r²SCAN gives tetragonal TaMnRu2 (P4/mmm) a Mn quadrupolar coupling magnitude of 9.38 MHz, a max. NQR freq. (Mn) of 2.81 MHz, an electric field gradient Vzz at Ru of -4.85 ×10²¹ V/m², a quadrupole asymmetry parameter for ruthenium of 0.10, a Ru quadrupolar coupling magnitude of 53.9 MHz and a max. NQR freq. (Ru) of 16.1 MHz.

r²SCAN gives monoclinic Ba3CaP2Cl2 (Cm) a r²SCAN bandgap excluding SOC of 1.46 eV.

r²SCAN predicts that tetragonal Ca4ZnO5 (I4) has a VB1–VB2 splitting of 0.00 eV.

r²SCAN predicts that orthorhombic La2Fe5B4 (Fmmm) has a Bader volume averaged over La sites of 19.3 Å3, a Bader volume averaged over Fe sites of 11.9 Å3 and a Bader volume averaged over B sites of 10.8 Å3.

r2SCAN+rVV10 predicts that ZrVTe4 (P2/m) has a ⟨q_Bader⟩(Zr) of 1.70 e, a ⟨q_Bader⟩(V) of 1.16 e and a ⟨q_Bader⟩(Te) of -0.72 e.

r²SCAN gives HfTa2Fe3 (P4/mmm) a K0 of 187 GPa.

r²SCAN predicts that orthorhombic Ti3NbIn (Cmcm) has an electric field gradient Vzz at Nb of 6.84 ×10²¹ V/m², a quadrupole asymmetry parameter for niobium of 0.26, a Nb quadrupolar coupling magnitude of 53.0 MHz, a max. NQR freq. (Nb) of 8.78 MHz, an electric field gradient Vzz at In of -9.45 ×10²¹ V/m² and a quadrupole asymmetry parameter for indium of 0.12.

r2SCAN+U gives rhombohedral Cs2Ni3VF12 (R-3m) a V–F nearest-neighbor distance of 1.84 Å, a Ni–F nearest-neighbor distance of 1.97 Å and a Cs–F nearest-neighbor distance of 3.03 Å.

r2SCAN+rVV10 shifted to the HSE06 gap gives rhombohedral Bi3InTe6 (R3m) a no(589 nm) of 5.37 and a nc(589 nm) of 6.01.

r2SCAN+rVV10 predicts that BaAcAlSe4 (P21/m) has an Al quadrupolar coupling magnitude of 1.79 MHz, a max. NQR freq. (Al) of 0.527 MHz, an electric field gradient Vzz at Ac of -18.4 ×10²¹ V/m² and a quadrupole asymmetry parameter for actinium of 0.93.

r2SCAN+rVV10 gives cubic K6CdBr8 (Fm-3m) an E_form of -1.78 eV per atom.

r2SCAN+rVV10 gives orthorhombic Ta2NiS5 (Cmcm) a DOS at the Fermi level of 0.10 per eV per atom.